{"compound": "Sc4C2SbS", "space_group": "P-6m2", "method": "r2SCAN", "free-carrier plasma energy without interband screening [eV]": 3.36, "minimum unscreened ħω_p over polarizations [eV]": 0.73, "lowest plasmon frequency [eV]": 10.08, "solar energy absorption of an opaque layer [%]": 54, "T_vis of a 10 nm film [%]": 35, "hyperbolic bandwidth [eV]": 0.02}